Ni$_{4}$Pd(10-11) surface (R-3m, #166), t$_{film}$ = 8.8 Å | MACE-MPA-0 (machine-learned potential) | surface energy σ 2.23 J m⁻²
rutile vanadium(IV) oxide(001) surface, t$_{film}$ = 4.2 Å | HSE06 | magnetic moment 0.11 Bohr magnetons per atom
columbium carbide (NbC) (I4/mmm, #139), (001) biaxial strain, ε$_{∥}$ = +1.6% | PBEsol | DOS near E$_{F}$ (about ±0.4 eV) 0.369 states/eV per atom
ordered In$_{0.5}$Ga$_{0.5}$Se (Pm, #6) | PBE+D3(BJ) | lattice constant a 8.456 Å | unit-cell parameter b 3.892 Å | unit-cell parameter c 13.52 Å | ρ 5.304 g/cm3 | mean nearest-neighbor separation 2.531 Å | β angle of the conventional unit cell 105.5 degrees
Pb3Sn2S5 (C2/m) | LDA (remark: doubtful: the k-points may have missed a band edge, or a crossing of bands) | computed energy gap 0.33 eV
GeHf$_{2}$O$_{8}$Sn (Immm, #71) | PBE (remark: doubtful: it includes the strain energy of another functional's geometry) | formation enthalpy -2.46 eV per atom
In5P3Bi2 (I-4m2), (100) surface, 6.6 Å film | r2SCAN | electron work function 4.51 eV
ε-zirconium(II) hydride (I4/mmm, #139) | optB86b-vdW | DOS near E$_{F}$ (about ±0.4 eV) 0.248 states/eV per atom